Calculated properties

HSEsol run on Cu2ZnB2S5 (C2) finished: calculated bandgap = 2.76 eV
hybrid DFT (HSE06) run on MgGeF6 (Fm-3m) finished: calculated bandgap = 8.37 eV
hybrid DFT (HSE06) run on Ag2PdBr6 (No. 162) finished: calculated bandgap = 0.54 eV
hybrid DFT (HSE06) run on RbCuCl2 (C2/m) finished: calculated bandgap = 4.48 eV